DFT results

crystal  symmetry  method  result
AuCsSe2  P4/mbm  r2SCAN with spin-orbit coupling  spin splitting at the top of the valence band with the r2SCAN meta-GGA 0.000 meV; valence-band-edge Rashba constant calculated with r²SCAN 0.00 eV Å; conduction-band-edge spin splitting calculated with r²SCAN 0.000 meV; Rashba coupling strength αR at the bottom of the conduction band in r2SCAN 0.00 eV Å; valley splitting at the valence band maximum (r2SCAN) 0.000 meV
HfTe2O6  P3  r2SCAN with spin-orbit coupling  spin splitting at the top of the valence band with the r2SCAN meta-GGA 0.000 meV; valence-band-edge Rashba constant calculated with r²SCAN 0.01 eV Å; conduction-band-edge spin splitting calculated with r²SCAN 3 meV; Rashba coupling strength αR at the bottom of the conduction band in r2SCAN 0.15 eV Å; uniaxial spin fraction at the CB edge (r2SCAN) 54 %
NaRb3CsH5  P4/nmm  r2SCAN with spin-orbit coupling  spin splitting at the top of the valence band with the r2SCAN meta-GGA 0.000 meV; valence-band-edge Rashba constant calculated with r²SCAN 0.00 eV Å; conduction-band-edge spin splitting calculated with r²SCAN 0.000 meV; Rashba coupling strength αR at the bottom of the conduction band in r2SCAN 0.00 eV Å; valley splitting at the valence band maximum (r2SCAN) 0.000 meV
Au3KS2  P-3m1  r2SCAN with spin-orbit coupling  spin splitting at the top of the valence band with the r2SCAN meta-GGA 0.000 meV; valence-band-edge Rashba constant calculated with r²SCAN 0.00 eV Å; conduction-band-edge spin splitting calculated with r²SCAN 0.000 meV; Rashba coupling strength αR at the bottom of the conduction band in r2SCAN 0.00 eV Å; valley splitting at the valence band maximum (r2SCAN) 0.000 meV